formula & symmetry & system & functional & remark & result \\
\hline
Mn3O4 & I41/amd & S substituting for O, 1 in 16 & r2SCAN meta-GGA & not the ground state; doubtful: it includes the strain energy of another functional's geometry & energy of substitution 2.81 eV \\
(0 1 0) NbPt₂ surface & Immm & 7.9 Å thick & DFT (PBEsol) & - & average nearest-neighbor distance ⟨dNN⟩ 2.733 Å; separation of the film's two opposite outermost atomic planes 5.915 Å; closest atom–atom distance 2.701 Å \\